DFT results

## Cu2BeSiTe4 [I-42m], gap: HSE06, wavelength: 589, thickness: 500
r²SCAN with spin-orbit coupling, by independent particles and with the shift to HSE06's gap, at long wavelengths results
n(0) (IPA, with SOC): 3.14
zero-frequency IPA birefringence including spin–orbit interaction: 0.098

## barium gadolinium niobate double perovskite [I4/m], gap: own
Meep, on r²SCAN results
best focus (BF) difference between two pitches on the photomask: 14.5 nm
dense L/S contrast of the mask: 100 %

## Cu2Al [I4/mmm]
r2SCAN results
V/N: 12 Å3/atom

## BiTiRuO6 [P312], (0001) surface
r2SCAN results
remark: may be polar
surface energy: 1.2 J m⁻²

## MoCoB2(210) [Pnma], spin-unpolarized
PBEsol results
work function Φ: 5.0 eV

## CsTe4(001) [P21/c]
r2SCAN results
ionization potential: 3.8 eV

## ordered Hf0.75Ti0.25O2 [I-42m]
r²SCAN+rVV10 results
net magnetic moment μ: 0.0 μB/atom

## LaNiCuSn2 [P4/nmm], (112) surface, no spin
r2SCAN results
work function Φ: 4.0 eV